DFT results

1. InGaZnO4 in the amorphous state, In atom (bonded to 5 O; 3.04 Å from the defect) at interstitial H (charge +1; as a hydroxyl; nearest metals Ga at 2.3 Å, In at 2.7 Å, In at 2.8 Å, Ga at 2.8 Å and In at 3.0 Å): LAK on r2SCAN geometries (remark: such values missed their lab check, which had only other elements; a learned potential made the glass) ¹¹⁵In nuclear quadrupole coupling constant (C_Q) 277 MHz
2. amorphous In-Zn oxide (In:Zn = 1:1), In atom (bonded to 6 O; 3.74 Å from the defect) at an O vacancy (charge 0; the missing O was bonded to 1 In and 3 Zn; nearest metals Zn at 1.5 Å, Zn at 1.7 Å, Zn at 1.7 Å, Zn at 2.7 Å and In at 3.0 Å): r2SCAN meta-GGA (remark: such values missed their lab check, which had only other elements; a learned potential made the glass; it may ionize in a larger cell; includes a lasting rearrangement of the glass) ¹¹⁵In nuclear quadrupole coupling constant (C_Q) -140 MHz, electric field gradient asymmetry parameter 0.85
3. amorphous indium gallium zinc oxide with an atomic ratio of In:Ga:Zn = 5:1:3, In atom (bonded to 6 O; 3.90 Å from the defect) at interstitial H (charge -1; as H on metal; nearest metals Zn at 1.7 Å, Zn at 1.8 Å, Zn at 1.9 Å, In at 3.3 Å and In at 3.3 Å): HSE06 on r2SCAN geometries (remark: such values missed their lab check, which had only other elements; a learned potential made the glass; usually not the lowest form at this charge) ¹¹⁵In nuclear quadrupole coupling constant (C_Q) 176 MHz
4. amorphous indium gallium zinc oxide with an atomic ratio of In:Ga:Zn = 3:1:2, In atom (bonded to 5 O; 3.94 Å from the defect) at interstitial H (charge +1; as a hydroxyl; nearest metals Zn at 2.3 Å, Zn at 2.5 Å, Zn at 2.5 Å, In at 2.6 Å and In at 2.7 Å): HSE06 on r2SCAN geometries (remark: such values missed their lab check, which had only other elements; a learned potential made the glass) ¹¹⁵In nuclear quadrupole coupling constant (C_Q) 219 MHz
5. In2O3 in the amorphous state, In atom (bonded to 6 O; 3.95 Å from the defect) at an O vacancy (charge 0; the missing O was bonded to 3 In; nearest metals In at 1.9 Å, In at 2.4 Å, In at 3.1 Å, In at 3.7 Å and In at 3.8 Å): LAK on r2SCAN geometries (remark: such values missed their lab check, which had only other elements; a learned potential made the glass; the structure isn't a minimum in HSE06; it may ionize in a larger cell; includes a lasting rearrangement of the glass) ¹¹⁵In nuclear quadrupole coupling constant (C_Q) -319 MHz
6. amorphous In-Zn-O with In:Zn = 1:2, In atom (bonded to 5 O; to 6 O without the defect; 2.59 Å from the defect) at an O vacancy (charge 0; the missing O was bonded to 2 In and 2 Zn; nearest metals In at 1.5 Å, Zn at 1.9 Å, In at 2.6 Å, Zn at 3.0 Å and Zn at 3.0 Å): r2SCAN meta-GGA (remark: such values missed their lab check, which had only other elements; a learned potential made the glass) ¹¹⁵In nuclear quadrupole coupling constant (C_Q) -263 MHz, electric field gradient asymmetry parameter 0.83
7. amorphous indium gallium zinc oxide with an atomic ratio of In:Ga:Zn = 2:1:3, In atom (bonded to 6 O; 3.40 Å from the defect) at interstitial H (charge -1; as H on metal; nearest metals In at 1.7 Å, Ga at 2.6 Å, Zn at 2.7 Å, Ga at 2.8 Å and Zn at 3.1 Å): HSE06 on r2SCAN geometries (remark: such values missed their lab check, which had only other elements; a learned potential made the glass; usually not the lowest form at this charge; includes a lasting rearrangement of the glass) ¹¹⁵In nuclear quadrupole coupling constant (C_Q) 202 MHz
8. amorphous In-Ga-Zn oxide (In:Ga:Zn = 4:2:3), In atom (bonded to 5 O; 2.78 Å from the defect) at interstitial H (charge +1; as a hydroxyl; nearest metals Ga at 2.5 Å, In at 2.5 Å, In at 2.6 Å, Ga at 2.7 Å and In at 2.8 Å): LAK on r2SCAN geometries (remark: such values missed their lab check, which had only other elements; a learned potential made the glass) ¹¹⁵In nuclear quadrupole coupling constant (C_Q) 186 MHz